DFT results

* ZnCd<sub>3</sub>S<sub>2</sub>Te<sub>2</sub> (space group #8): optB88-vdW (remark: doubtful: it includes the strain energy of another functional's geometry) enthalpy of formation -0.56 eV per atom
* Mg3ZnO4 (space group P-43m): GGA-PBEsol theoretical minimum direct band gap 2.655 eV
* GaAl<sub>3</sub>P<sub>2</sub>As<sub>2</sub> (space group #25), at 1.5 GPa: r²SCAN distance from Al to its farthest first-shell neighbor 2.428 Å, volume change -1.728 %
* NbCo<sub>2</sub>Pt (space group #225): optB88-vdW lowest zone-center optical phonon frequency (negative if imaginary) 128.5 cm-1